With vdW-DF2, we obtain for the (10-11) surface of Ag7Cu2 in R-3 (8.3 Å film) a density of electronic states g(E) within roughly 0.2 eV on either side of the Fermi level of 0.274 states/eV per atom.

Calculations on Al replacing Co (Al_Co) in Co₂ZrSi₂ in No. 139 (1-in-10 replacement) with HSEsol yield a density of electronic states g(E) within roughly 0.4 eV on either side of the Fermi level of 0.331 states/eV per atom.

With DFT (PBEsol), we obtain for the InRhO₃ perovskite(001) surface (film thickness 7.9 Å) a conduction band minimum below the vacuum level of 4.76 eV.

With DFT-LDA, we obtain for a two-dimensional crystal of MoVSe₄ in No. 6 (1 monolayer) (remark: doubtful: it includes the strain energy of another functional's geometry) an E_form of -0.65 eV per atom.

Calculations on Mg replacing Ba (Mg_Ba) in Ba₂LaTaO₆ in No. 148 (25% Mg substitution) with HSE06 hybrid DFT yield a unit-cell parameter a of 5.999 angstrom, a c of 14.58 angstrom, a mean distance between the dopant and its 3 nearest neighbours of 2.221 angstrom and a change in cell volume per atom of -5.914 %.

Calculations on Cs₂NiBrCl₅ in No. 107 with DFT (PBEsol) yield a bulk modulus B of 12 GPa.

With DFT (PBEsol), we obtain for a neutral Sb vacancy (V_Sb) (8-fold site) in KMg₄Sb₃ in No. 123 (32-atom host supercell) (remark: doubtful: the moment doesn't fit the electron count, so bands are partly filled on this k-mesh) a total spin magnetic moment of the cell of 0.500 μB and a largest on-site spin moment of 0.018 μB.

Calculations on Cu substituting for Al in Ta2AlC MAX phase in P63/mmc (1 in 8) with DFT (PBEsol) yield a substitution energy of 1.14 eV.

Calculations on a neutral Y vacancy in La3YGa4 in P4/mmm (32-atom cell) with HSE06 hybrid DFT yield a density of electronic states g(E) within roughly 0.4 eV on either side of the Fermi level of 0.500 states/eV per atom.

With rev-vdW-DF2, we obtain for Ir replacing Pb (Ir_Pb) in galena (lead(II) sulfide) (6.25% Ir substitution) (remark: doubtful: the moment doesn't fit the electron count, so bands are partly filled on this k-mesh) a total spin magnetic moment of the cell of 0.554 μB and a largest on-site spin moment of 0.137 μB.

With HISS, we obtain for a (001) film of Sc2ZrN3 (about 10 Å thick ({110} on the underlying cubic axes)) a vacuum work function of 2.14 eV.

With r2SCAN meta-GGA, we obtain for a (10-11) film of RuRh (about 9 Å thick ({20-21} on the underlying hexagonal axes), with Pt for the outermost Rh) a density of electronic states g(E) within roughly 0.2 eV on either side of the Fermi level of 1.181 states/eV per atom.